DFT results

| Compound | Space group | Case | Theory | Computed band-gap energy [eV] |
|---|---|---|---|---|
| Sr2CuO2ClBr (1 0 0) | I4mm | 5.9 Å film | HSE06 | 0.00 |
| Sc3Pt2In (1 0 1) | P4/mmm | 6.3 Å film | HSE06 | 0.00 |